Formula & System & Method & Remark & Result \\
\hline
isolated neutral Tc–Tl atom pair & pair energy minus the sum of the isolated-atom energies, lowest state found & scalar-relativistic ωB97M-V & not checked against measurements; lacks spin-orbit coupling, which matters here & interatomic potential at 1.8 Å 10.19 eV; interatomic potential at 2 Å 3.405 eV; interatomic potential at 2.2 Å 0.538 eV; interatomic potential at 2.4 Å -0.494 eV \\
isolated neutral Cd–Re atom pair & pair energy minus the sum of the isolated-atom energies, lowest state found & scalar-relativistic MP2 & not checked against measurements & interatomic potential at 0.4 Å 8022.6 eV; interatomic potential at 1 Å 270.9 eV \\
single gas-phase pair of neutral Cd atoms & pair energy minus the sum of the isolated-atom energies, lowest state found & scalar-relativistic r2SCAN & not checked against measurements & interatomic potential at 0.35 Å 8845.4 eV; interatomic potential at 0.4 Å 6101.7 eV; interatomic potential at 0.45 Å 4409.2 eV; interatomic potential at 0.5 Å 3284.7 eV; interatomic potential at 0.6 Å 1874.9 eV; interatomic potential at 0.7 Å 1074.5 eV \\
an isolated pair of neutral K and Se atoms & lowest electronic state found, relative to the separate atoms & scalar-relativistic Hartree-Fock & not checked against measurements & interatomic potential at 1.8 Å 6.974 eV; interatomic potential at 2 Å 2.941 eV; interatomic potential at 2.2 Å 0.711 eV; interatomic potential at 2.4 Å -0.453 eV \\
isolated neutral Cr–Rh atom pair & pair energy minus the sum of the isolated-atom energies, lowest state found & scalar-relativistic MP2 & not checked against measurements; less sure, as one determinant describes the pair poorly & interatomic potential at 1.6 Å 1.363 eV; interatomic potential at 1.8 Å -0.472 eV; interatomic potential at 2 Å -0.529 eV \\
an isolated pair of neutral Nb and Tl atoms & lowest electronic state found, relative to the separate atoms & scalar-relativistic LDA & not checked against measurements; lacks spin-orbit coupling, which matters here & interatomic potential at 1.8 Å 9.144 eV; interatomic potential at 2 Å 2.829 eV; interatomic potential at 2.2 Å -0.415 eV; interatomic potential at 2.4 Å -1.835 eV; interatomic potential at 2.6 Å -2.341 eV \\
isolated neutral P–Ar atom pair & pair energy minus the sum of the isolated-atom energies, lowest state found & scalar-relativistic r2SCAN & not checked against measurements & interatomic potential at 0.45 Å 903.2 eV; interatomic potential at 0.5 Å 673.8 eV; interatomic potential at 0.6 Å 404.6 eV; interatomic potential at 0.7 Å 263.9 eV; interatomic potential at 0.8 Å 180.9 eV; interatomic potential at 0.9 Å 124.3 eV \\
isolated neutral C–Al atom pair & pair energy minus the sum of the isolated-atom energies, lowest state found & scalar-relativistic ωB97M-V & not checked against measurements & interatomic potential at 0.3 Å 867.0 eV; interatomic potential at 0.35 Å 608.7 eV; interatomic potential at 0.4 Å 434.5 eV; interatomic potential at 0.45 Å 315.1 eV; interatomic potential at 0.5 Å 232.4 eV; interatomic potential at 0.6 Å 133.2 eV \\
isolated neutral Na–Zn atom pair & pair energy minus the sum of the isolated-atom energies, lowest state found & scalar-relativistic Hartree-Fock & not checked against measurements & interatomic potential at 0.45 Å 895.3 eV; interatomic potential at 0.5 Å 657.8 eV; interatomic potential at 0.6 Å 378.0 eV; interatomic potential at 0.7 Å 232.9 eV; interatomic potential at 0.8 Å 144.9 eV; interatomic potential at 0.9 Å 88.85 eV \\
isolated neutral Cu–W atom pair & pair energy minus the sum of the isolated-atom energies, lowest state found & scalar-relativistic r2SCAN & not checked against measurements & interatomic potential at 0.8 Å 414.3 eV; interatomic potential at 0.9 Å 242.9 eV \\
isolated neutral Cr–Bi atom pair & pair energy minus the sum of the isolated-atom energies, lowest state found & scalar-relativistic LDA & not checked against measurements; lacks spin-orbit coupling, which matters here & interatomic potential at 1.8 Å 4.525 eV; interatomic potential at 2 Å -0.004 eV; interatomic potential at 2.2 Å -1.797 eV; interatomic potential at 2.4 Å -2.343 eV \\
isolated neutral P–Y atom pair & pair energy minus the sum of the isolated-atom energies, lowest state found & scalar-relativistic MP2 & not checked against measurements & interatomic potential at 1.2 Å 49.71 eV; interatomic potential at 1.3 Å 31.89 eV; interatomic potential at 1.5 Å 13.03 eV; interatomic potential at 1.6 Å 7.833 eV; interatomic potential at 1.8 Å 1.603 eV; interatomic potential at 2 Å -1.913 eV \\
isolated neutral Ca–Fe atom pair & pair energy minus the sum of the isolated-atom energies, lowest state found & scalar-relativistic MP2 & not checked against measurements; less sure, as one determinant describes the pair poorly & interatomic potential at 1.8 Å 2.444 eV \\
isolated neutral Te–Pb atom pair & pair energy minus the sum of the isolated-atom energies, lowest state found & scalar-relativistic Hartree-Fock & not checked against measurements; lacks spin-orbit coupling, which matters here & interatomic potential at 2 Å 4.312 eV; interatomic potential at 2.2 Å 0.326 eV; interatomic potential at 2.4 Å -1.252 eV \\
isolated neutral Sr–Pd atom pair & pair energy minus the sum of the isolated-atom energies, lowest state found & scalar-relativistic ωB97M-V & not checked against measurements & interatomic potential at 1.3 Å 47.04 eV; interatomic potential at 1.4 Å 29.44 eV; interatomic potential at 1.5 Å 18.15 eV; interatomic potential at 1.6 Å 10.90 eV; interatomic potential at 1.8 Å 3.301 eV; interatomic potential at 2 Å 0.221 eV \\
isolated neutral Mn–Pb atom pair & pair energy minus the sum of the isolated-atom energies, lowest state found & scalar-relativistic PBE0 & not checked against measurements; lacks spin-orbit coupling, which matters here & interatomic potential at 1 Å 191.5 eV; interatomic potential at 1.1 Å 126.7 eV; interatomic potential at 1.2 Å 84.83 eV; interatomic potential at 1.3 Å 56.74 eV; interatomic potential at 1.4 Å 37.73 eV; interatomic potential at 1.5 Å 24.96 eV \\